First-principles data

ωB97X-D3(BJ) run on gas-phase reaction Si(CH3)3(OCH3) + Si(NH2)4 → Si(CH3)3(NHSi(NH2)3) + CH3OH, second reactant: a molecular model of an amino group; surface modeled: silicon nitride finished: reaction entropy at 298 K and 1 bar = -2.1 J/(mol K), zero-point contribution to the reaction enthalpy = -0.6 kJ/mol
ωB97X-D3(BJ) run on gas-phase oxidative addition of Si2H6 to Pt(CH3)2(CO) to form Pt(SiH3)2(CH3)2(CO) (remark: a species has a lower, rearranged form; the bond is only partly broken in the product) finished: reaction entropy at 298 K and 1 bar = -174.0 J/(mol K), zero-point contribution to the reaction enthalpy = 10.5 kJ/mol